Simulation summary

Compound  System  Functional  Remark  ⁷¹Ga quadrupolar coupling constant C_Q [MHz]
low-density amorphous structure of InGaZnO$_4$ at 5.24 grams per cubic centimetre  Ga atom (bonded to 4 O at 1.81 to 1.90 Å), quenched sample no. 5, free of defects  HSE06 on r²SCAN geometries  such values missed their lab check; a learned potential made the glass  -22.5
a-In–Ga–Zn–O with cation ratio In:Ga:Zn = 1:3:2  Ga atom (bonded to 4 O at 1.82 to 1.86 Å) (the higher in coupling of 2 such), quenched sample no. 4, free of defects  HSE06 on r²SCAN geometries  such values missed their lab check; a learned potential made the glass  14.0